Simulation summary

compound	symmetry	functional	result
VNi2PdPt	P2_1/m	DFT (r2SCAN)	minimum V–Pd interatomic distance 2.47 Å; minimum V–Ni interatomic distance 2.49 Å; minimum V–Pt interatomic distance 2.54 Å
Na4Pd3IrO8	C2/m	DFT (r2SCAN)	minimum Ir–O interatomic distance 1.99 Å; minimum Pd–O interatomic distance 2.02 Å; minimum Na–O interatomic distance 2.26 Å
Rb3NpF8	I4/mmm	r2SCAN+U	minimum Np–F interatomic distance 2.19 Å; minimum Rb–F interatomic distance 2.83 Å
MgPd2Sb2	Pmmn	DFT (r2SCAN)	minimum Mg–Pd interatomic distance 2.76 Å; minimum Pd–Sb interatomic distance 2.76 Å
Sc2Au3Ga5	Cmc2_1	DFT (r2SCAN)	minimum Au–Ga interatomic distance 2.53 Å; minimum Sc–Au interatomic distance 2.81 Å; minimum Sc–Ga interatomic distance 2.90 Å
La12Rh6Sn	Im-3	DFT (r2SCAN)	minimum La–Rh interatomic distance 2.69 Å; minimum La–Sn interatomic distance 3.74 Å
Sc2Mg2Cu2AuZn	P-4m2	DFT (r2SCAN)	minimum Mg–Cu interatomic distance 2.80 Å; minimum Mg–Zn interatomic distance 2.80 Å; minimum Sc–Cu interatomic distance 2.80 Å; minimum Sc–Au interatomic distance 2.81 Å
CaAgBi2	P4/mmm	r2SCAN+rVV10	minimum Ag–Bi interatomic distance 3.30 Å; minimum Ca–Bi interatomic distance 3.30 Å
Ni7Au	Fm-3m	DFT (r2SCAN)	minimum Ni–Au interatomic distance 2.53 Å; Ni–Ni nearest-neighbor distance 2.53 Å
Y3PtIn3Ge2	P-62m	DFT (r2SCAN)	minimum Pt–In interatomic distance 2.80 Å; minimum In–Ge interatomic distance 2.82 Å; minimum Y–Pt interatomic distance 2.98 Å
CaHf5N6	C2/m	DFT (r2SCAN)	minimum Hf–N interatomic distance 2.22 Å; minimum Ca–N interatomic distance 2.34 Å
La5SbTe5	C2/m	r2SCAN+rVV10	minimum La–Te interatomic distance 3.18 Å; minimum La–Sb interatomic distance 3.20 Å
Fe5Si	P4/mmm	DFT (r2SCAN)	minimum Fe–Si interatomic distance 2.43 Å; Fe–Fe nearest-neighbor distance 2.48 Å
YMg2Pd3	P4/mmm	DFT (r2SCAN)	minimum Mg–Pd interatomic distance 2.78 Å; minimum Y–Pd interatomic distance 2.97 Å
KPaCl6	C2/m	r2SCAN+rVV10	minimum Pa–Cl interatomic distance 2.54 Å; minimum K–Cl interatomic distance 3.13 Å
SrCa2Cu	P4/mmm	DFT (r2SCAN)	minimum Ca–Cu interatomic distance 3.12 Å; Sr–Sr nearest-neighbor distance 3.72 Å